gaseous SiBr3, name: tribromosilyl radical by ωB97M-V//ωB97X-D3(BJ) => Br(4p) character of the hole left by vertical ionisation 44 %, Si(3p) character of the hole left by vertical ionisation 30 %, Si(3s) character of the hole left by vertical ionisation 22 %, ionized-orbital character not attributable to occupied free-atom shells (vertical ionization) 4 %, hole-orbital RMS radius (vertical ionisation) 2.1 Å
gaseous BClBr2, name: dibromochloroborane by ωB97M-V//ωB97X-D3(BJ) => Br(4p) character of the hole left by vertical ionisation 92 %, Cl(3p) character of the hole left by vertical ionisation 8 %, hole-orbital RMS radius (vertical ionisation) 2.1 Å
gaseous TeBr4, name: tellurium tetrabromide by ωB97M-V//ωB97X-D3(BJ) => Br(4p) character of the hole left by vertical ionisation 82 %, Te(5p) character of the hole left by vertical ionisation 8 %, Te(5s) character of the hole left by vertical ionisation 8 %, hole-orbital RMS radius (vertical ionisation) 2.7 Å
gaseous ScBr3, name: scandium tribromide by ωB97M-V//ωB97X-D3(BJ) => Br(4p) character of the hole left by vertical ionisation 100 %, hole-orbital RMS radius (vertical ionisation) 2.7 Å